When the aqueous cleavage of the Si-O bond of SiF3-OSiF3 (a cluster model of SiO2) by HF2⁻ (3 further explicit waters, etchant at 1 mol/L, associative path) is calculated with ωB97M-V/SMD//B3LYP-D4 (remark: this method missed its lab check; the change with temperature is unreliable; rough, as its top isn't a saddle; a lower path may exist), the Δ‡G at 80 °C (greatest increase from the reactants or any preceding local minimum) is 66.3 kJ/mol and the per-bond log10 TST rate (rate in s⁻¹) for 1 M etchant at T = 80 °C is 3.1.
When the Ge-H cleavage reaction between the HF₂⁻ anion and SiGe in aqueous media (cluster model: GeH₂(SiH₃)-H) (direct mechanism with no adduct intermediate, 3 additional explicit waters, etchant concentration 1 mol/L) is calculated with ωB97M-V/SMD//B3LYP-D4 (remark: this method missed its lab check; the change with temperature is unreliable; ωB97M-V's barriers for Ge and SiGe are far above those from measured etch rates), the Δ‡G at 80 °C (greatest increase from the reactants or any preceding local minimum) is 138.3 kJ/mol and the per-bond log10 TST rate (rate in s⁻¹) for 1 M etchant at T = 80 °C is -7.6.
We ran ωB97M-V/SMD//B3LYP-D4 on the wet-etch step in which aqueous NH₂OH, reacting through its O, breaks the Si-O bond of Si(OSiH₃)(OH)₂-OSiH₃ (cluster model for SiO₂) (3 added explicit waters, c(etchant) = 1 mol/L, along the associative path) (remark: this method missed its lab check; the change with temperature is unreliable) and found that its Δ‡G at 80 °C (greatest increase from the reactants or any preceding local minimum) is 104.2 kJ/mol and its per-bond log10 TST rate (rate in s⁻¹) for 1 M etchant at T = 80 °C is -2.5.
When the aqueous-phase reaction of H₃PO₄, aided by H₃O⁺, with the silicon nitride model compound Si(NH₂)₂(OH)-NHSiH₃ to break the Si–N bond (associative route in 1 M pre-associated etchant with 3 extra explicit solvent waters) is calculated with ωB97M-V/SMD//B3LYP-D4 (remark: this method missed its lab check; the change with temperature is unreliable; probably overstates the barrier, as another protonated group would leave first; ωB97M-V's Si-N barriers are far below those from measured etch rates), the Δ‡G at 80 °C (greatest increase from the reactants or any preceding local minimum) is 52.9 kJ/mol, the log10(k_Eyring/s⁻¹) per bond at 80 °C with 1 mol/L pre-associated etchant is 5.0, the Δ‡G at 160 °C (greatest increase from the reactants or any preceding local minimum) is 55.1 kJ/mol and the log10(k_Eyring/s⁻¹) per bond at 160 °C with 1 mol/L pre-associated etchant is 6.3.
We ran ωB97M-V/SMD//B3LYP-D4 on aqueous Ta-O scission with NH₃ as the etching species (TaO(OH)₂-OTaO(OH)₂ cluster for Ta₂O₅) (extra explicit waters: 3, etchant: 1 M, path: new group binds to the metal first) (remark: this method missed its lab check; the change with temperature is unreliable; the metal has fewer neighbors than in many solids, so may react far more easily than its film; the metal may hold too few waters; ωB97M-V's barriers on metals are below measured ones; forms with a further bridge, which can be much lower, were left out) and found that its Δ‡G at 80 °C (greatest increase from the reactants or any preceding local minimum) is 68.5 kJ/mol and its per-bond log10 TST rate (rate in s⁻¹) for 1 M etchant at T = 80 °C is 2.7.
When the aqueous oxidation of the Si-Si bond of Si(OSiH3)(SiH3)2-SiH3 (a cluster model of silicon under its native oxide) by HO2⁻ (3 further explicit waters, etchant at 1 mol/L, multistep oxidation) is calculated with ωB97M-V/SMD//B3LYP-D4 (remark: this method missed its lab check; the change with temperature is unreliable; rough, as its top isn't a saddle), the Δ‡G at 80 °C (greatest increase from the reactants or any preceding local minimum) is 31.2 kJ/mol and the per-bond log10 TST rate (rate in s⁻¹) for 1 M etchant at T = 80 °C is 8.3.
We ran ωB97M-V/SMD//B3LYP-D4 on the aqueous cleavage of the Sn-O bond of Sn(CH3)(OH)2-OSn(OH)2CH3 (a cluster model of a tin-oxo resist) by H3PO4 (3 further explicit waters, etchant at 1 mol/L, a path on which the metal first binds the new group) (remark: this method missed its lab check; the change with temperature is unreliable; the metal has fewer neighbors than in many solids, so may react far more easily than its film; the metal may hold too few waters; ωB97M-V's barriers on metals are below measured ones; forms with a further bridge, which can be much lower, were left out) and found that its Gibbs free energy barrier at 80 °C (largest rise from the reactants or any preceding minimum, including off-path minima) is 28.5 kJ/mol, its per-bond log10 TST rate (rate in s⁻¹) for 1 M etchant at T = 80 °C is 8.6, its Gibbs free energy barrier at 160 °C (largest rise from the reactants or any preceding minimum, including off-path minima) is 31.5 kJ/mol and its per-bond log10 TST rate (rate in s⁻¹) for 1 M etchant at T = 160 °C is 9.2.
When aqueous In-As scission with HF as the etching species (InCl₂(H₂O)-AsH₂ cluster for InAs) (extra explicit waters: 3, etchant: 1 M, path: new group binds to the metal first) is calculated with ωB97M-V/SMD//B3LYP-D4 (remark: this method missed its lab check; the change with temperature is unreliable; the metal has fewer neighbors than in many solids, so may react far more easily than its film; the metal may hold too few waters; ωB97M-V's barriers on metals are below measured ones), the Δ‡G at 80 °C (greatest increase from the reactants or any preceding local minimum) is 79.3 kJ/mol and the per-bond log10 TST rate (rate in s⁻¹) for 1 M etchant at T = 80 °C is 1.1.
We ran ωB97M-V/SMD//B3LYP-D4 on the aqueous cleavage of the Si-Si bond of SiH2(OH)-SiH2BH3⁻ (a cluster model of boron-doped silicon) by F⁻ (3 added explicit waters, c(etchant) = 1 mol/L, along the associative path) (remark: this method missed its lab check; the change with temperature is unreliable; continuum solvation is poor at so high a charge) and found that its Δ‡G at 80 °C (greatest increase from the reactants or any preceding local minimum) is 138.0 kJ/mol and its per-bond log10 TST rate (rate in s⁻¹) for 1 M etchant at T = 80 °C is -7.5.
We ran ωB97M-V/SMD//B3LYP-D4 on the wet-etch step in which aqueous OH⁻ breaks the Si-Ge bond of the SiGe cluster model SiH₂(GeH₃)-GeH₃ (3 added explicit waters, c(etchant) = 1 mol/L, along the associative path) (remark: this method missed its lab check; the change with temperature is unreliable; ωB97M-V's barriers for Ge and SiGe are far above those from measured etch rates) and found that its Δ‡G at 80 °C (greatest increase from the reactants or any preceding local minimum) is 62.4 kJ/mol and its per-bond log10 TST rate (rate in s⁻¹) for 1 M etchant at T = 80 °C is 3.6.
We ran ωB97M-V/SMD//B3LYP-D4 on the aqueous SiH₃-NHSiH₃ + H2O reaction assisted by H₃PO₄ (Si–N cleavage, cluster model of hydrogen-rich nitride or polysilazane) (3 added explicit waters, c(etchant) = 1 mol/L, along the associative path) (remark: this method missed its lab check; the change with temperature is unreliable; ωB97M-V's Si-N barriers are far below those from measured etch rates) and found that its Δ‡G at 80 °C (greatest increase from the reactants or any preceding local minimum) is 60.4 kJ/mol, its per-bond log10 TST rate (rate in s⁻¹) for 1 M etchant at T = 80 °C is 3.9, its Δ‡G at 160 °C (greatest increase from the reactants or any preceding local minimum) is 74.9 kJ/mol and its per-bond log10 TST rate (rate in s⁻¹) for 1 M etchant at T = 160 °C is 3.9.
When the breaking of the Si-N bond by F⁻(aq) in silicon nitride modeled as the cluster Si(NHSiH₃)₂(NH₂)-NH₂ (3 added explicit waters, c(etchant) = 1 mol/L, along the associative path) is calculated with ωB97M-V/SMD//B3LYP-D4 (remark: this method missed its lab check; the change with temperature is unreliable; ωB97M-V's Si-N barriers are far below those from measured etch rates), the Δ‡G at 80 °C (greatest increase from the reactants or any preceding local minimum) is 70.1 kJ/mol and the per-bond log10 TST rate (rate in s⁻¹) for 1 M etchant at T = 80 °C is 2.5.